Compound, Symmetry, Theory, Remark, Alloy formation enthalpy from the Pm-3m parent compounds VPd3 and VNi3 [meV/atom]
Ni2PdV, "P4/mmm, tetragonal", DFT (LDA), doubtful: it includes the strain energy of another functional's geometry, 39.36